Computed values

When NaBeSb (P6$_{3}$/mmc) (-1.6% equibiaxial strain in (0001)) is calculated with PBEsol, the lattice strain perpendicular to the (0001) planes is 0.788 %.

We ran PBE+U on Y$_{4}$Hf$_{3}$MnO$_{14}$ (R$\bar{3}$m) and found that its calculated k-mesh bandgap (can be wider than the actual bandgap, values under 0.1 eV given as 0) is 1.95 eV.

We ran HSE06@PBE on PbCl$_{2}$ (P4$_{2}$/mnm) and found that its calculated smallest direct gap is 3.957 eV. In the lab, PbCl2 (orthorhombic, Pnma) shows a band gap of 4.86 eV (5 K, from n=1 and n=2 excitons, assumed hydrogenic, exciton series).

We ran MS2 on alpha-GeSe (Pnma) (-1.5% uniaxial strain parallel to [001]) and found that its CBM effective mass is 0.23 m0.

We ran HSEsol on a freestanding sheet of NiO$_{8}$I$_{2}$ and found that its calculated E$_{gap}$ is 2.93 eV.

We ran PBEsol on Ga$_{2}$Al$_{2}$SbAs$_{3}$ (Amm2) (+1.5% uniaxial strain parallel to [010]) and found that its strain energy E$_{s}$ is 1.651 meV per atom and its uniaxial stress (+ tensile, − compressive) is 1.448 GPa.

When MgMn$_{2}$Se$_{4}$ (Fd$\bar{3}$m) is calculated with LDA (remark: doubtful), the DOS within ~0.4 eV of E$_{F}$ is 0.820 states/eV per atom and the spin polarization near the Fermi level is -69.49 %.

We ran PBE on CdHfO$_{3}$ (R32) and found that its calculated E$_{gap}$ is 2.25 eV.